Simulation summary

compound  symmetry  functional  computed smallest direct gap [eV]
LiC2S2  C2/m  hybrid DFT (HSE06)  2.067